Computed values

r²SCAN+U predicts that tetragonal CuBe4O5 (space group P-4m2, tetragonal) has a lowest optical vibration of 71 cm⁻¹.